Simulation summary

compound & system & theory & remark & energy relative to the bulk rutile (P42/mnm) phase and free H2O at 0 K [meV per cation] \\
\hline
free-standing TiO$_{2}$ in the rutile structure (P42/mnm, (101) slab, thickness = 6 cation layers) & 2×1 lateral supercell (A = 50 Å²), top and bottom surfaces each carrying 7 H$_{2}$O & one-shot HSE06 on r2SCAN+rVV10 orbitals and geometries & not checked against measurements; these methods wrongly put other TiO2 phases below rutile & -173.1 \\